{"formula": "monoclinic ZrO2", "sg": "P21/c", "case": "Cu on Zr's site, charge 0, spin 1/2, about C1 symmetry, nucleus: Zr with 7 O at 2.08 to 2.18 Å, 2.08 Å from the atom with the most spin", "xc": "DD-PBE0 on HSE06 geometries", "remark": "not checked against measurements", "⁹¹Zr quadrupole coupling constant C_Q [MHz]": -40.5}